DFT results

MoCrLi4O6 (space group C2, #5); r2SCAN+U; hole effective mass along the b axis 8.4 m_0; hole effective mass at 20° from the a* axis 29 m_0
AlGeTe3 (space group P-31m, #162); r2SCAN+rVV10; effective hole mass parallel to the ab plane 0.40 m_0; hole effective mass along c 1.4 m_0
In2ZnS4 (space group I-42m, #121); r²SCAN; effective hole mass parallel to the ab plane 1.0 m_0; hole effective mass along c 1.1 m_0
EuSeO3 (space group Pnma); r²SCAN; hole effective mass along the b axis 18 m_0